According to HSE06+D3(BJ), F6 O2 P1 Sb1 in P-1 has a cell volume per atom of 14 A^3/atom.